DFT results

Formula	Symmetry	System	Functional	Electron affinity χ [eV]
As2 Ni1 Sn1(11-20) surface	R3m	film thickness 6.0 Å	LDA	4.59